Calculated properties

BSE on r²SCAN gives CsP3O8 [No. 2] (element: P) a BSE depth of the lowest-energy P K-edge XAS peak below the CBM of 2.5 eV and a P K-edge XLD of 1.35 Mb.